compound, symmetry, case, functional, remark, ΔE_sub [eV]
Sn₂SSe₂Te, C2/m, "Sb on the Te site, 1 out of 4", r2SCAN+rVV10+SOC, doubtful: it includes the strain energy of another functional's geometry, 1.17
black zinc diphosphide, -, "Bi on the Zn site (site 1 of 2), 1 out of 16", r2SCAN+rVV10, -, 3.77
Hg2ZnSTe2, I-4m2, "Sb substituting for S, 1 in 5", MS-B86bl, doubtful: it includes the strain energy of another functional's geometry, 0.59
BaI₂O₆, C2/c, "Cl on the O site (site 3 of 3), 1 out of 24", HSE06 hybrid DFT, -, 1.89
ScPdGe, P31m, "Si substituting for Ge (next to 6 Pd and 3 Sc), 1 in 9", OFR2, doubtful: it includes the strain energy of another functional's geometry, -0.28
mullite-type Bi₂Al₄O₉, -, "Ti on the Bi site, 1 out of 4", r2SCAN meta-GGA, -, -3.00
Zr₆CI₁₂, R-3, "Br on the I site (3-fold site), 1 out of 24", r2SCAN+SOC, doubtful: it includes the strain energy of another functional's geometry, -0.58
dipotassium ditelluride, P-62m, "Rb on the K site (site 1 of 2), 1 out of 18", TM, doubtful: it includes the strain energy of another functional's geometry, 0.02
Cu₃NbSe₃Te, R3m, "S on the Te site, 1 out of 4", r2SCAN meta-GGA, -, -0.69
NiAs-type SnCu, P63/mmc, "Ni substituting for Cu, 1 in 16", r2SCAN meta-GGA, -, -0.54
YScPt₂, P2₁/m, "Ag on the Pt site (10-fold site), 1 out of 16", r2SCAN+rVV10, -, 2.01
Sc₂PbHfO₆, R3, "Mn on the Sc site (site 2 of 2), 1 out of 8", r2SCAN meta-GGA, doubtful, 5.08
UWB₄, Cmmm, "Zr on the U site, 1 out of 4", r2SCAN meta-GGA, doubtful, -0.22
Mg₆RhAg, C2/m, "Zn on the Mg site (13-fold site), 1 out of 24", HSE06 hybrid DFT, -, 0.15
beta-BeH₂O₂, -, "As on the O site (site 2 of 2), 1 out of 16", r2SCAN meta-GGA, doubtful: the cell isn't fully relaxed, 6.94
AgBiSnS₄, Imma, "Ga on the Sn site, 1 out of 4", r2SCAN+D3(BJ)-ATM, -, 0.33
Ba₄Ir₂O₉, P-3m1, "S on the O site (5-fold site), 1 out of 18", DFT (PBEsol), -, 1.55
MgLaPd2Ga, I-4m2, "Pb substituting for Ga, 1 in 5", r2SCAN meta-GGA, -, 0.55
VWGeSi₃, Amm2, "Fe on the W site, 1 out of 6", DFT (PBEsol), -, 0.45
chalcopyrite cadmium silicon arsenide, I-42d, "Ag on the Si site, 1 out of 8", DFT (PBEsol), -, 2.13
La3Ag2Al7, R-3m, "Pb substituting for Ag, 1 in 8", HSE06 hybrid DFT, -, 1.11
GaAl2BAs4, R3m, "Si substituting for Ga, 1 in 4", mBEEF, doubtful, 1.48
Ge₆STe₅, P1, "As on the Te site (site 4 of 5), 1 out of 10", N12, doubtful: it includes the strain energy of another functional's geometry, 0.53
Ba₃Sc₂ZrO₉, P-3m1, "Y on the Sc site, 1 out of 4", DFT (PBEsol), -, 0.68